Computed values

DFT-HSE06 predicts that Ta(In) in cubic indium oxide (Wyckoff position 24d at (0.28, 0, 0.25)) (remark: further charges may be stable) has a transition level above valence band (+2/+1) of 2.50 eV, a transition level below conduction band (+2/+1) of 0.10 eV, a transition level above valence band (+1/0) of 2.57 eV and a transition level below conduction band (+1/0) of 0.03 eV. r2SCAN with HSE06 band edges gives interstitial H in Ba3Si2B6O16 in P-1 a transition level above valence band (+1/-1) of 4.07 eV and a transition level below conduction band (+1/-1) of 3.30 eV. DFT-r2SCAN predicts that the (101) face of Fe2Si2Tb in No. 139 (top layer a half layer of Tb, then Fe) has a tensile surface stress averaged over directions of -0.1 N/m. r2SCAN+rVV10 with HSE06 band edges gives As2Ba2Mg in No. 36 a p type limit above valence band of -0.25 eV and a n type limit below conduction band of -0.34 eV. DFT-r2SCAN predicts that a chemically disordered alloy of Sc0.5Zr0.5Ni2Sn in No. 225 has a mixing energy of 0.7 meV/atom, an interaction parameter of 0.010 eV per shared site, a density of 8.31 g/cm³ and a volume above Vegard's law of 0.3 %. r2SCAN with HSE06 band edges predicts that K(Ba) in Ba2BiO6Sb in No. 148 (at the chemical potential limit most favorable to the defect) has a formation energy with Fermi level at valence band top (charge 0) of 0.85 eV and a formation energy with Fermi level at valence band top (charge -1) of 0.86 eV. r2SCAN+rVV10 with HSE06 band edges predicts that C(N) in h-boron nitride in No. 194 (at the chemical potential limit most favorable to the defect) (remark: further charges may be stable; The perfect crystal gains by a distortion that a defect or a carrier set off in another calculation, so it is probably unstable at 0 K, and these numbers are for the undistorted form) has a formation energy with Fermi level at valence band top (charge 0) of 1.81 eV and a formation energy with Fermi level at valence band top (charge -1) of 4.27 eV. r2SCAN with HSE06 band edges predicts that O(i) in zinc antimonite in No. 135 (remark: further charges may be stable) has a zero phonon line (electron capture at charge +2) of 2.24 eV, a relaxation energy (electron capture at charge +2) of 0.89 eV, a mean phonon energy (electron capture at charge +2) of 51 meV, a classical barrier to nonradiative capture (electron capture at charge +2) of 0.52 eV, an emission peak if radiative (electron capture at charge +2) of 1.36 eV and an emission width at 300 K (electron capture at charge +2) of 0.58 eV. DFT-r2SCAN gives the (010) surface of Hg5O4Cl2 in Ibam (ending in Hg over HgO2, from the bulk band edges) an electron affinity of 5.60 eV. DFT-r2SCAN predicts that the (10-10) surface of GdInO3 in P63cm (ending in O over GdInO, O and GdInO3, from the bulk band edges) has an ionization potential of 5.42 eV. DFT-r2SCAN gives the (101) face of calcium ferrite-type CaAl2O4 (top layer O (out of AlO), then a half layer of O, Al (out of AlO) and Ca, from the bulk band edges) an electron affinity of 2.28 eV. r2SCAN with HSE06 band edges gives F vacancy in BaAlF5 in P21/c (site 4e at 0.43 0.62 0.45, in the growth that favours it most) a formation energy with Fermi level at valence band top (charge +1) of -5.68 eV, a formation energy with Fermi level at valence band top (charge 0) of 1.74 eV and a formation energy with Fermi level at valence band top (charge -1) of 9.98 eV. DFT-r2SCAN gives post-perovskite CaO3Rh a nearest neighbours (Rh–O) of 1.97 Å and a nearest neighbours (Ca–O) of 2.30 Å. DFT-r2SCAN predicts that the (010) surface of Li3TaO4 in Pmn21 (ending in 2 Li over 2 O) has a surface energy of 0.52 J/m2. r2SCAN+rVV10 predicts that H2NbO6P2 in No. 2 has a layer thickness between outermost nuclei of 6.05 Å, a layer spacing in the crystal of 5.51 Å and a shortest contact between layers of 2.59 Å. DFT-HSE06 gives interstitial Au (Au(i)) diffusion in anatase titanium dioxide in No. 141 (q=+3) a migration barrier (in all three dimensions) of 1.87 eV.